DFT results

| crystal | space group | functional | E(VB) − E(VB−1) in the spin channel of the valence-band maximum [eV] |
|---|---|---|---|
| thallium hexachloroosmate (Tl2OsCl6) | No. 12 | r2SCAN+rVV10 | 0.36 |
| MnSb2O6Se | No. 15 | r2SCAN+U | 0.00 |